First-principles data

We ran transition-state theory on HSE06-D3(BJ)//r2SCAN+rVV10 on tricarbonyl(trimethylenemethane)ruthenium adsorbed on a full inhibitor layer of 1,3-diisopropylimidazol-2-ylidene (bound by IiPr + H* → C9H17N2*; 0.7 per nm²) on methyl-functionalized amorphous SiO₂ (model of SiOCH) with 2.8 Si-CH₃/nm² and 1.4 OH/nm² (1.45 nm² supercell, gas pressure 10 Pa) (remark: not checked against measurements; one patch of a glass that a learned potential made; the slab may have a lower form; with estimated vibrations) and found that its log10 θeq of the intact molecule at 250 °C, neglecting reactions is -8.4. When a full inhibitor layer of (dimethylamino)dimethyl(octyl)silane (bound by SiMe2(nOct)(NMe2) + H* → SiC10H23* + C2H7N) on amorphous HfO2 with 6.7 OH per nm² (1.19 nm² cell, 2.5 molecules per nm²) is calculated with optB88-vdW//r2SCAN+rVV10 (remark: r2SCAN+rVV10 missed its lab check on layers' densities and losses; one patch of a glass that a learned potential made; sensitive to the site; this layer may not form), the reaction energy per molecule, averaged over the layer is -1.41 eV.